{"formula": "VMo3S7Se", "sg": "P3m1, trigonal", "case": "at the lattice parameters of NbMo3S7Se", "xc": "PBEsol+DMFT", "largest persistent d-electron local moment in the paramagnet [Bohr magnetons]": 0.519, "maximum short-time (τ = 0) d-shell moment [Bohr magnetons]": 1.821, "quasiparticle mass renormalisation": 1.501}
{"formula": "Au2CdGeSe4", "sg": "Amm2", "xc": "SCAN", "mean density of states in a window of roughly ±0.2 eV centred on E_F [states/eV per atom]": 0.391}
{"formula": "Mo2GaC MAX phase", "sg": "P63/mmc", "case": "+0.75% uniaxial strain along [11-20]", "xc": "GGA-PBEsol", "volume per atom [Å^3/atom]": 13.0}
{"formula": "Mn3Fe3Co2Pt2", "sg": "P4mm, tetragonal", "xc": "PET-OMat-S (machine-learned potential)", "K_0 [GPa]": 176}
{"formula": "Ge3Si2C3", "sg": "Fmm2, orthorhombic", "xc": "OFR2", "volume per atom [Å^3/atom]": 13.4}
{"formula": "Fe2Ni", "sg": "Immm, orthorhombic", "xc": "BEEF-vdW", "total magnetic moment per atom [μ_B/atom]": 1.94}
{"formula": "Li2YAsO4", "sg": "P2/m, monoclinic", "xc": "r²SCAN", "direction-averaged hole mass m_h (harmonic mean) [m_0]": 0.704, "median optical transition energy [eV]": 6.634}
{"formula": "CsLiZnTe2", "sg": "I-4m2, tetragonal", "xc": "GGA-PBEsol", "elastic Debye temperature θ_D [K]": 180.2}
{"formula": "PdO2F", "sg": "C222_1, orthorhombic", "case": "biaxially strained by +1.5% in the (010) plane", "xc": "GGA-PBEsol", "mean density of states in a window of roughly ±0.2 eV centred on E_F [states/eV per atom]": 0.500, "energy difference ΔE with respect to the unstrained lattice [meV per atom]": 2.233, "mean biaxial stress (tension positive) [GPa]": 1.928}
{"formula": "Y2Pb", "sg": "P4/nmm, tetragonal", "xc": "HSE", "computed energy gap [eV]": 0.00}
{"formula": "Sr8Ir4Fe3Co", "sg": "R3m, rhombohedral", "xc": "GGA-PBEsol", "mass density [g/cm^3]": 5.927, "average nearest-neighbor distance [angstrom]": 2.756, "cell length a [angstrom]": 8.256, "cell parameter along the c axis [angstrom]": 24.15, "mean distance d_avg of the 3 nearest atoms from the Fe site [angstrom]": 2.390}
{"formula": "LiP3O8", "sg": "C2/m", "xc": "AM05", "remark": "doubtful: it relaxed to a cell whose proportions differ from the given one's by over 8%", "volume per atom [Å^3/atom]": 12.2}
{"formula": "Hf2ZrSiO8", "sg": "P-42m, tetragonal", "xc": "r²SCAN", "energy at which optical absorption first reaches 10 per micrometre [eV]": 5.730, "reflectance (589 nm) [%]": 13.18, "n at 589 nm": 2.140, "optical constant k at λ = 589 nm": 0.000, "n at 193 nm": 2.646}
{"formula": "La2OSeF2", "sg": "R-3m", "xc": "SevenNet-0 (machine-learned potential)", "elastic stiffness c44 [GPa]": 32.28, "VRH Poisson's ratio": 0.311, "polycrystalline longitudinal elastic wave velocity v_l [km s⁻¹]": 4.566, "shear sound speed (polycrystalline) [km s⁻¹]": 2.392, "elastic Debye temperature θ_D [K]": 299.7}
{"formula": "Ta2MoAl8Ni", "sg": "P3m1, trigonal", "xc": "SOGGA", "mean density of states in a window of roughly ±0.4 eV centred on E_F [states/eV per atom]": 0.328}
{"formula": "Mg2Pt4B", "sg": "Cmmm, orthorhombic", "case": "biaxially strained by -1% in the (001) plane", "xc": "HSE", "computed energy gap [eV]": 0.00}